Within LDA, Mn2FeIr2CoGa2 (P-4m2) is found to have a net magnetic moment μ of 0.89 μB per atom.